According to MS-B86bl, V(In)⁰ (9-fold site) in InSr₂ (P31m, no. 157) (27-atom host supercell) has a density of states within about 0.4 eV of the Fermi energy of 0.820 states/eV per atom.

According to r²SCAN+D3(BJ), arsenic pentasulfide (C2/c, no. 15) has an a-axis lattice constant of 14.23 angstrom, a b of 8.630 angstrom, a length of lattice vector c of 6.196 angstrom and a conventional unit cell angle β of 112.0 deg.

According to RPA@PBEsol, B₄CoFe₃ (Cm, no. 8) (remark: doubtful: it includes the strain energy of another functional's geometry) has an E_form of -0.22 eV per atom.

According to DFT-r2SCAN, the (110) facet of ordered Ta₂W₂.₅Mo₀.₅ (P4/mmm, no. 123) (t_film = 4.5 Å) has an E_surf of 3.18 J m-2.